First-principles data

r2SCAN gives HfZrSe4 in P21/m an average volume per atom of 23.4 A^3/atom.